Simulation summary

With r2SCAN, we obtain for a neutral Mg-on-Cu antisite (site 1 of 2) in MgCu6Al in P-6m2 (24-atom cell) a mean outward shift of the defect site's first shell of neighbours of 0.054 Å and a largest shift of a host atom of 0.103 Å. Calculations on a neutral vacancy on the Pt sublattice in PtRu2Ta in P4/mmm (32-atom cell) with r2SCAN yield a mean outward shift of the defect site's first shell of neighbours of -0.039 Å and a largest shift of a host atom of 0.051 Å. Calculations on a neutral vacancy on the Pt sublattice in Pd2PtSc in P4/mmm (32-atom cell) with r2SCAN yield a mean outward shift of the defect site's first shell of neighbours of -0.029 Å and a largest shift of a host atom of 0.032 Å. Calculations on a neutral vacancy on the Sb sublattice in ordered GaP0.25As0.25Sb0.5 in Pmm2 (32-atom cell) with r2SCAN yield a mean outward shift of the defect site's first shell of neighbours of -0.465 Å and a largest shift of a host atom of 0.712 Å. Calculations on a neutral Mg-on-Se antisite (6-fold site) in Ba3MgY3Se8 in R-3m (30-atom cell) with r2SCAN yield a mean outward shift of the defect site's first shell of neighbours of 0.112 Å and a largest shift of a host atom of 0.125 Å. With rVV10, we obtain for a neutral vacancy on the Se sublattice (site 3 of 8) in PtSe8Sn2Ti in P1 (24-atom cell) a mean outward shift of the defect site's first shell of neighbours of 0.128 Å and a largest shift of a host atom of 0.475 Å. Calculations on neutral antisite Si on the Ag sublattice (site 4 of 4) in Ag4Al8CaSi in P4mm (28-atom cell) with r2SCAN yield a mean outward shift of the defect site's first shell of neighbours of -0.033 Å and a largest shift of a host atom of 0.073 Å. Calculations on neutral antisite Fe on the Co sublattice in B2 CoFe (32-atom cell) with r2SCAN yield a mean outward shift of the defect site's first shell of neighbours of 0.002 Å and a largest shift of a host atom of 0.005 Å. Calculations on neutral antisite Si on the Sn sublattice in ordered Sn0.0625Ge0.875Si0.0625 in P3m1 (64-atom cell) with r2SCAN yield a mean outward shift of the defect site's first shell of neighbours of -0.171 Å and a largest shift of a host atom of 0.222 Å. Calculations on a neutral vacancy on the Se sublattice in Mn3Rb2Se4 in Ibam (36-atom cell) with r2SCAN (remark: not the ground state) yield a mean outward shift of the defect site's first shell of neighbours of -0.228 Å and a largest shift of a host atom of 0.450 Å. With HSE06, we obtain for a neutral vacancy on the O sublattice (next to 3 Ga and 1 Mg) in ordered Mg0.5Zn0.5Ga2O4 in R3m (28-atom cell) a mean outward shift of the defect site's first shell of neighbours of -0.008 Å and a largest shift of a host atom of 0.243 Å. Calculations on neutral antisite Te on the Sb sublattice (site 2 of 2) in Al5Sb3Te3 in Pmm2 (44-atom cell) with r2SCAN yield a mean outward shift of the defect site's first shell of neighbours of 0.100 Å and a largest shift of a host atom of 0.121 Å. With r2SCAN, we obtain for a neutral vacancy on the N sublattice (site 4 of 6) in ordered Sc0.75Al0.25N in P2/m (32-atom cell) a mean outward shift of the defect site's first shell of neighbours of 0.072 Å and a largest shift of a host atom of 0.215 Å. Calculations on a neutral vacancy on the Ni sublattice in hexagonal NNi3 (24-atom cell) with r2SCAN yield a mean outward shift of the defect site's first shell of neighbours of 0.064 Å and a largest shift of a host atom of 0.077 Å. Calculations on neutral antisite Ga on the Sn sublattice in GaMg5Sn in P4/mmm (28-atom cell) with r2SCAN yield a mean outward shift of the defect site's first shell of neighbours of -0.070 Å and a largest shift of a host atom of 0.113 Å. With r2SCAN, we obtain for a neutral vacancy on the Al sublattice (next to 4 Al, 2 Mo, 6 Ni and 2 Ti) in Al4MoNi2Ti in Pmm2 (32-atom cell) a mean outward shift of the defect site's first shell of neighbours of 0.005 Å and a largest shift of a host atom of 0.138 Å.